Calculated properties

Al(dmap)I2 adsorbed on Al/Ni-terminated NiAl(110), dmap: 1-dimethylamino-2-propoxide / RPBE//rev-vdW-DF2 (remark: the same calculation in rev-vdW-DF2 missed its lab check; a bond is so stretched that an adsorbate may be little more than its pieces; some starts fell apart, so it may be short-lived) / adsorption energy E_ads (negative = bound): 0.24 eV / formation energy (against Al(s), CH4(g), H2O(g), NH3(g), HI(g) and H2(g)): 2.61 eV
SiMe3(NHSiMe3) adsorbed on amorphous SiO2 with 2.1 OSiMe3 and 2.1 OH per nm², coverage 0.69 per nm², intact / r²SCAN+rVV10 (remark: one small patch, and a learned potential made the glass; the surface is metastable, as it has a lower form) / Bader net charge on the adsorbed molecule or its fragments: 0.01 e / vacuum level shift ΔE_vac due to adsorption: 0.15 eV
SiO2/4H-SiC stack with (0001) and (000-1) interfaces, O atom (bonded to 2 Si at 1.60 to 1.62 Å with an angle of 166°; 0.9 Å into the amorphous SiO2 from the interface at the Si face (0001) of 4H-SiC) in a stack / PBEsol ΔSCF on HSE06 geometries (remark: atoms' shifts narrowly missed their lab check; one small model of the interface) / ΔBE(O 1s) vs. the amorphous SiO2 interior mean: -0.61 eV / initial-state ΔBE(O 1s) vs. mean line in the a-SiO2 interior: -0.04 eV / final-state (relaxation) component of the O 1s chemical shift referenced to the mean peak position inside the amorphous SiO2: -0.57 eV
clean monoclinic HfO2(001) slab, O atom (in OH; bonded to H, and to 2 Hf of the surface) of reacted H2O (split into OH (on Hf) and H (on O)), coverage 0.95 per nm² / r²SCAN on r²SCAN+rVV10 geometries (remark: the surface is metastable, as it has a lower form; other products may be lower) / Bader charge on O in the ground state: -1.29 e / Q_Bader of O (final state, incl. core-hole charge): -0.97 e / adsorbate's uptake of Bader electrons in response to core ionisation (overstates the charge transfer): 0.30
O-site F dopant in a-InGaZnO4, at an O site originally bonded to Ga at 1.88 Å, Zn at 2.06 Å, Ga at 2.15 Å, In at 2.18 Å, Fermi level at the conduction band minimum, against ½F2 and ½O2 / DD-PBE0 (remark: a learned potential made the glass; not checked against measurements; one site in one model; may include the glass's own relaxation) / E_f (q = +1): -1.01 eV / E_f (q = -1): 0.42 eV
W(110), with half a layer of O in threefold hollows (2×1) versus amorphous HfO2 with 6.7 OH per nm², initial uptake of tetrakis(dimethylamido)hafnium with no inhibitor, precursor at 10 Pa / transition-state theory on rev-vdW-DF2//r²SCAN+rVV10 (no better than guessing on published processes) (remark: this method missed its lab check on sticking probabilities; first steps on ideal surfaces, not a film's selectivity; one patch of a glass that a learned potential made; this approach missed its lab check on selectivity; uptake on O-covered W may be too high) / log10 of the uptake rate on O-covered W over that on HfO2 (150 °C): 0.0 / log10 of the uptake rate on O-covered W over that on HfO2 (250 °C): 0.0 / log10 of the uptake rate on O-covered W over that on HfO2 (350 °C): 0.2
clean Ru(0001) surface, reaction Hf(NMe2)4 → C8H23HfN4* + H* (by C-H scission; Hf(NMe2)4 = tetrakis(dimethylamido)hafnium) at a full inhibitor layer of benzaldehyde (bound by benzaldehyde → C7H5O* + ½ H2; 2.5 per nm²), 1.57 nm² cell, gas at 10 Pa / transition-state theory on rev-vdW-DF2//r²SCAN+rVV10 (remark: not checked against measurements; the inhibitors move aside, over an unknown barrier; with estimated vibrations) / Arrhenius activation energy for reaction from the adsorbed state (250 °C): 0.29 eV / log10 of the first-order rate constant for reaction of the adsorbed species, in s⁻¹, at 250 °C: 5.9 / decadic logarithm of the reverse reaction rate constant, k in s⁻¹, at 250 °C: 6.1 / decadic logarithm of the reaction probability per incident molecule at 250 °C: -6.8
amorphous In-Ga-O with In:Ga = 1:2, Ga atom (bonded to 4 O at 1.82 to 1.90 Å) (the lower in coupling of 2 such), defect-free, quenched sample 2 / HSE06 on r²SCAN geometries (remark: such values missed their lab check; a learned potential made the glass) / ⁷¹Ga NMR quadrupolar coupling parameter C_Q: -17.0 MHz
C2/m β-Ga2O3 as a free-standing (010) film of 10 cation layers, indexed on a 12.2 × 3.0 × 5.8 Å cell, with 2 H2O taken up on each face per 69 Å² cell / r²SCAN+rVV10 (remark: not checked against measurements) / avg. M–OH bond length (surface OH, bound to 2 cations): 1.91 angstrom / average Bader charge of surface OH bonded to 2 cations: -0.62 e / ⟨d_M–H2O⟩ for 1-coordinate surface H2O: 2.00 angstrom / average Bader charge per surface H2O with 1 cation neighbor: 0.05 e
α-Al2O3 (R-3c), As on Al's site, neutral, 1e20 defects/cm³ / HSE06 (partly with r²SCAN force constants) + T-matrix and Boltzmann transport (remark: the same calculation in r2SCAN missed its lab check) / lattice thermal conductivity perpendicular to the c axis at 300 K: 27.8 W m⁻¹ K⁻¹ / lattice contribution to the thermal conductivity in the c direction at 300 K: 28.4 W m⁻¹ K⁻¹
the reaction Al(CH3)ClF* → Al(CH3)Cl* + F* on Al-terminated Al3Ti(110) / rev-vdW-DF2 (remark: this method puts whole depositions too far uphill) / surface reaction energy ΔE, each adsorbate in its own cell: 0.43 eV
NH2OH + Si(OH)3(NH2) → NH3 + Si(OH)3(ONH2) (in water), undissociated molecules at 1 mol/L in pure water, no explicit solvent / r²SCAN-D4/SMD//B3LYP-D4 (remark: checked against only a few measurements) / ΔG of reaction (25 °C): -33.4 kJ/mol